Calculations on interstitial C in CoAl [Pm-3m] (most stable site, C next to 2 Co and 4 Al, C taken from diamond) with r2SCAN (remark: not checked against measurements; run without spin, though r2SCAN would give the crystal moments) yield a solution energy (without zero-point energy) of 3.78 eV.

Calculations on the point defect Ru_C in hexagonal V2AlC [P6_3/mmc, No. 194] with optB86b-vdW on r²SCAN geometries (remark: not checked against measurements) yield a solution energy (against bulk Ru and diamond) of 5.62 eV.

With optB86b-vdW on r²SCAN geometries, we obtain for the point defect Mn_Si in orthorhombic TiSi2 [Fddd, No. 70] (rich limits set by the pure elements or spontaneous vacancies, ignoring other compounds) (remark: not checked against measurements) a solution energy (Ti-rich, Mn from bulk Mn) of 0.71 eV and a solution energy (Si-rich, Mn from bulk Mn) of 1.54 eV.

With optB86b-vdW on r²SCAN geometries, we obtain for the point defect Cu_Zr in cubic ZrC [Fm-3m, No. 225] (rich limits set by the pure elements or spontaneous vacancies, ignoring other compounds) (remark: not checked against measurements) a solution energy (Zr-rich, Cu from bulk Cu) of 6.27 eV and a solution energy (C-rich, Cu from bulk Cu) of 5.08 eV.

With PBEsol on rescaled r²SCAN geometries, we obtain for the point defect F_i in cubic CoSi [P2_13, No. 198] (most stable site, F next to 2 Si and 2 Co, F taken from F2 gas) (remark: not checked against measurements) a solution energy (without zero-point energy) of 2.86 eV and a solution energy (with zero-point energy from r2SCAN) of 2.90 eV.

With DD-PBE0 on r²SCAN geometries, we obtain for Ga_i in amorphous Si3N4 (charge +3, Fermi level at mid-gap, mean over cells' lowest sites) (remark: not checked against measurements; a learned potential made the glass; the guest binds to a flaw of the glass in some cells) a solution energy (against a free Ga atom) of -0.13 eV.

Calculations on one NO molecule in fluorosilicate glass (SiOF) with 7% F (modelled as Si36F8O68) (at one cell's lowest site, centred 2.82 Å from the nearest atom of the undisturbed glass, closest contact O to F 2.89 Å) with PBE0-D3(BJ) on r²SCAN+rVV10 geometries (remark: not checked against measurements; the glass is a bond-switching model; the search can miss sites where the gas takes an electron or reacts) yield a solution energy (from the free gas, negative if bound) of -0.26 eV.

With RPBE on r²SCAN geometries, we obtain for B_i in amorphous TaN (relaxed from the largest voids, mean over sites) (remark: not checked against measurements; a learned potential made the glass) a solution energy (against bulk B) of 0.58 eV.